Calculated properties

When Hf2TiO6 (space group P42/mnm) is calculated with r2SCANh, the V/N is 11.7 Å³/atom.
When kesterite Ag2ZnGeS4 (space group I-4) is calculated with Boltzmann equation in the hybrid HSE06, the proportion of κ_lat carried by interband phonon tunnelling at 300 K in HSE06 is 10.21 %, the lattice thermal conductivity anisotropy ratio κ_max/κ_min at 300 K (BTE, HSE06) is 1.14, the lowest directional lattice thermal conductivity at 300 K from the Boltzmann transport equation with HSE06 is 1.02 W/m·K, the HSE06 average phonon linewidth-to-frequency ratio at 300 K is 4.0 % and the HSE06-BTE ⟨κl⟩ at 300 K is 1.11 W/m·K.
When Ti3GeO8 (space group P2/m) is calculated with r2SCAN, the shear modulus G is 126 GPa and the Young's modulus (Y) is 321 GPa.
When Cs4Sn2Te7 (space group C2/c) is calculated with r2SCAN+rVV10, the total magnetic moment per atom is 0.00 μB per atom.
When Hf6N (space group P-31m) is calculated with the Boltzmann equation for a metal (on r2SCAN's electron-phonon coupling, with PBEsol's spin-orbit correction), the electronic mean free path ℓ at T = 300 K from r²SCAN, with any spin–orbit coupling correction included is 3.3 nm, the intrinsic (phonon-limited) resistivity ρ at 300 K is 88.13 uOhm cm, the ρ(300 K) for 8 nm × 8 nm wire (r2SCAN, SOC-corrected where applicable) is 73.5 uOhm cm, the τ_Drude (300 K, r2SCAN, SOC-corrected where applicable) is 10.3 fs, the r2SCAN electrical resistivity anisotropy ratio (max/min, including any SOC correction) is 1.98 and the lowest principal value of ρe-ph at 300 K from r2SCAN with any correction for spin-orbit interaction is 59.04 uOhm cm.
When LiMnVO4 (space group Cmcm) is calculated with r2SCAN+U (remark: without scattering by spins), the lattice thermal conductivity along the a axis at 300 K from the Boltzmann transport equation with r2SCAN+U is 6.07 W/m·K, the r2SCAN+U phonon thermal conductivity in the b direction at 300 K from the Boltzmann transport equation is 5.55 W/m·K, the phonon thermal conductivity in the c direction at 300 K from the BTE with r2SCAN+U force constants is 6.87 W/m·K, the largest principal value of the r2SCAN+U BTE lattice thermal conductivity tensor at 300 K is 6.87 W/m·K and the orientation-averaged κph at 300 K with all elements monoisotopic (Boltzmann transport, r2SCAN with a Hubbard U correction) is 6.18 W/m·K.
We ran r2SCAN on Li3Ni7P4 (space group C2/m) and found that its incompressibility is 141 GPa.
We ran HSE06 on VSe (space group P63/mmc) and found that its theoretical Eg^dir is 2.97 eV.
We ran HSE06 on Ba6AgO2 (space group C2/c) and found that its theoretical Eg is 0.00 eV.
When Mn8H5 (space group P-3m1) is calculated with r2SCAN, the maximum atomic magnetic moment μ_max is 3.14 μB, the magnetisation μ0M is 0.00 T, the magnitude of the spin polarization at the Fermi level is 0.00 % and the min(E_non-FM) − EFM is -56 meV per magnetic atom.
We ran r2SCAN on Y6In2O (space group Fm-3m) and found that its V/N is 25.4 Å³/atom.
When ZnSnSbP (space group Cc) is calculated with r2SCAN, the κ_lat along the a axis at 300 K from the phonon Boltzmann equation in r2SCAN is 13.35 W/m·K, the lattice thermal cond. κ_latt ∥ b (T = 300 K, r2SCAN, Boltzmann eq.) is 13.03 W/m·K, the c-axis phonon thermal conductivity κph at T = 300 K (Boltzmann transport equation, r²SCAN meta-GGA) is 13.45 W/m·K, the κ-weighted median phonon MFP (r2SCAN, BTE, 300 K) is 171.6 nm, the lattice contribution to the thermal conductivity at 300 K (directional average, single isotope per element, r2SCAN + BTE) is 14.04 W/m·K and the proportion of heat-carrying phonon scattering due to four-phonon interactions in an r2SCAN BTE calculation at 300 K is 13.0 %.
We ran derived from AMSET without the carriers' screening of phonons (r2SCAN's bands fitted to HSE06's, with spin-orbit coupling), and from the phonons' Boltzmann equation (r2SCAN) on perovskite LaZrO2N and found that its maximum n-type thermoelectric figure of merit at 900 K (κL scaled from 300 K) is 0.232.
We ran r2SCAN+U on CrVO4 (space group C2/m) and found that its ρ_calc is 4.05 g/cm^3 and its formation energy ΔEcp relative to the most competing phases is 31 meV/atom.
We ran the Bethe-Salpeter equation for an X-ray absorption spectrum (on r2SCAN's bands) on Ag2HgGeSe2S2 (space group C2) and found that its S K-edge XANES first-peak cross section (BSE) is 0.20 Mb.
When LiMnCl3 (space group R-3) is calculated with r2SCAN+U+rVV10, the V/N is 20.3 Å³/atom.